DFT results

Crystal  System  Theory  Remark  Average Hf nearest-neighbor distance [Å]  min. NN distance of Hf [Å]  Longest Hf nearest-neighbor bond length [Å]  off-centre displacement of hafnium [Å]  Average first-shell distance around the replaced atom in the undoped lattice [Å]
ZnO (P63mc) with Hf on 6.25% of the Zn sites (2.6×10²¹ cm⁻³)  periodic array of neutral dopants, at the undoped r2SCAN lattice, site symmetry 3m  r²SCAN  not checked against measurements  1.961  1.955  1.963  0.13  1.973